Computed values

cubic MgO (magnesium monoxide) (Fm$\bar{3}$m, #225), ($\mathrm{B_{Mg}}$ + $\mathrm{Na_{Mg}}$) complex, defect charge 0, Cs point symmetry / HSE06 at r²SCAN's lattice / mean B–O distance (defect B to 3 O neighbours) 1.402 Å / mean Na–O distance (defect Na to 3 O neighbours) 2.165 Å
alpha-quartz SiO2 (P3221), B on Si's site next to interstitial Na, charge +1, C1 symmetry / PBEsol at r²SCAN's lattice / mean B–O distance (defect B to 3 O neighbours) 1.378 Å
tetragonal HfSiO$_{4}$ (hafnium(IV) silicate) (I4$_{1}$/amd, #141), ($\mathrm{B_{Si}}$ + $\mathrm{F_{O}}$) complex, defect charge 0, Cs point symmetry / PBEsol at r²SCAN's lattice / mean B–O distance (defect B to 3 O neighbours) 1.400 Å / shortest F–Hf bond length at the defect 2.087 Å